DFT results

Task: estimate the r2SCAN result for Si at the Σ11 (113)[1-10] symmetric tilt grain boundary in bcc W (substituting for W 1.2 Å from the boundary plane, one solute atom per 1.00 nm²) (remark: this method missed its lab check).
Answer: solute binding energy relative to a substitutional site in bulk W, negative if bound -1.09 eV